Simulation summary

[PBEsol] Al2Ti2GeO9 [C2/m], neutral Li interstitial, 56-atom cell, from the pure elements (remark: doubtful: the cell isn't fully relaxed): energy of formation = -1.45 eV
[r²SCAN] SnZrHf(010) surface [Pnma, No. 62], slab thickness = 9.6 Å: surface energy = 1.68 J/m2
[LDA] Zn3MgS3Se(11-20) surface [P3m1, No. 156], slab thickness = 7.8 Å: E_vac − E_CBM = 3.94 eV
[HSE06] AuAg4Sn [Amm2]: DOS within ~0.2 eV of E_F = 0.222 states/eV per atom
[HSE06] Sn2Si5Ge7 [P1], neutral Si-on-Sn antisite (site 1 of 2), 28-atom cell: calculated largest E_g near the Fermi energy = 0.938 eV, calculated occupied-unoccupied gap = 0.938 eV
[PBEsol] WLiNa3O5 [P-1, No. 2], neutral missing oxygen atom (site 4 of 5), pure-element reservoirs, 40-atom supercell: energy of formation = 5.54 eV
[LDA] Ga6PtHf [R-3m, No. 166] (remark: doubtful: it includes the strain energy of another functional's geometry): formation enthalpy = -0.34 eV/atom
[optB88-vdW] Nb2Ru [I4/mmm], (001) surface, 19.1 Å film (remark: doubtful: it includes the strain energy of another functional's geometry): surface energy = 3.13 J/m2
[PBEsol] InAg3Ba, (100) surface slab, film thickness ~8 Å: work function Φ = 3.61 eV
[HISS] ordered Cd0.5Zn0.5S, (110) surface slab, film thickness ca. 10 Å, Miller–Bravais indices {21-30} in the hexagonal parent, Se substitution at the outermost S positions: calculated smallest direct gap = 2.931 eV
[PBEsol] AlGa4Sb3Se3 [Pmm2]: formation enthalpy = -0.27 eV/atom
[r²SCAN] NbTaLa2O8 [C2, No. 5] (remark: doubtful): hole effective mass m_h* harmonically averaged over directions = 1.952 mₑ
[SevenNet-0 (machine-learned potential)] Ni6Ca2GeC [R-3m, No. 166], cobalt replacing nickel, substituted fraction x = 1/24: substitution energy E_sub = 0.39 eV
[HSE06] ramsdellite-type titanium dioxide(100) surface, slab thickness = 9.4 Å: ionization potential = 9.14 eV; vs lab value: TiO2 (anatase, I41/amd): ionisation energy 7.3 eV (valence band maximum relative to vacuum)
[r²SCAN] HgAg2GeS4 [I-42m, No. 121]: cell length a = 5.631 Å, c-axis lattice parameter = 11.68 Å
[PBEsol] Co3AlY2 [R-3m, No. 166]: DOS within ~0.4 eV of E_F = 1.140 states/eV per atom
[HSE06] CuBa2O4 [I4/mmm, No. 139]: DOS within ~0.2 eV of E_F = 0.117 states/eV per atom
[WC] CsGeBiBr6(11-20) surface [P312, No. 149], slab thickness = 3.6 Å: ionization potential = 5.91 eV
[PBEsol] Zr2TiN2 [C2/m], (100) surface, 9.2 Å film: surface energy = 2.77 J/m2
[PET-OMAD-S (machine-learned potential)] ZrIrPtZn [I-4m2], (100) surface, 4.1 Å film: surface energy = 2.04 J/m2
[r²SCAN] Sc2SbSe [P-6m2, No. 187], tin replacing antimony, substituted fraction x = 1/12: DOS within ~0.4 eV of E_F = 0.468 states/eV per atom
[r²SCAN] Sc2PN [P4/mmm, No. 123]: V/N = 15.3 Å^3/atom
[r2SCAN+SOC] PtCaGeSi2(100) surface [I4mm, No. 107], slab thickness = 8.5 Å (remark: doubtful): DOS within ~0.2 eV of E_F = 0.344 states/eV per atom
[HSE06] Al2Au2Zr, (100) surface slab, film thickness ~8 Å: DOS within ~0.2 eV of E_F = 0.386 states/eV per atom
[r²SCAN] Bi2PdLa [P4/nmm, No. 129]: V/N = 27.6 Å^3/atom
[r²SCAN] Al6BP7 [R3m, No. 160], neutral missing aluminum atom (site 6 of 6), pure-element reservoirs, 56-atom supercell: energy of formation = 4.81 eV
[LDA] AgCuTl2Cl6 [I4/mmm], (100) surface, 6.9 Å film: ionization potential = 6.78 eV
[PBEsol] SrHfO3 [Cmcm], Ce substituting for Sr (4-fold site), 1 in 8 (remark: doubtful): M_tot per cell = 1.304 μB, largest single-site spin moment (m_max) = 1.109 μB
[HSE06] Zn2CdS2Se(11-20) surface [R3m, No. 160], slab thickness = 7.9 Å: average nearest-neighbor distance ⟨d_NN⟩ = 2.356 Å, height difference between the highest and lowest nuclei in the film = 6.931 Å, minimum atomic pair distance r_min = 2.255 Å
[PET-OMat-S (machine-learned potential)] Al8PAs6Sb [Pmm2, No. 25], tellurium replacing antimony, substituted fraction x = 1/4: substitution energy E_sub = -0.47 eV
[MACE-MPA-0 (machine-learned potential)] Ba3AsPO2Se6 [P3m1, No. 156] (remark: doubtful: the cell and its end members may not have kept one structure): mixing enthalpy with respect to P-3m1 Ba3P2O2Se6 and P-3m1 Ba3As2O2Se6 = 0.660 meV per atom
[r2SCAN+D3(BJ)-ATM+SOC] In2Cu3 [P-3m1, No. 164]: DOS within ~0.4 eV of E_F = 0.221 states/eV per atom